| Crystal | Case | Theory | Remark | Si 2p binding energy shift with respect to the same atom without the defect [eV] |
|---|---|---|---|---|
| SiO2 film on the Si(001) substrate in model 3 | Si atom (bonded to 4 Si at 2.39 to 2.56 Å; 1.9 Å from the defect's centre; 3.5 Å into the Si from the interface) at a Si vacancy with added H (charge +1; 3.1 Å into the Si from the interface) in a stack | r2SCAN ΔSCF on HSE06 geometries | atoms' shifts narrowly missed their lab check; one small model of the interface; atoms move off their sites; the frozen core made Si's shifts 12% too large in test molecules | 0.52 |
| Si2N2O/Si(001) | Si atom (bonded to 1 O at 1.60 Å, 2 N at 1.72 to 1.76 Å and 1 Si at 2.59 Å; 1.4 Å from the defect's centre; 1.6 Å into the amorphous Si2N2O from the interface) at an O vacancy (charge 0; 2.8 Å into the amorphous Si2N2O from the interface) in a stack | HSE06 ΔSCF | atoms' shifts narrowly missed their lab check; one small model of the interface; the frozen core made Si's shifts 12% too large in test molecules | -0.45 |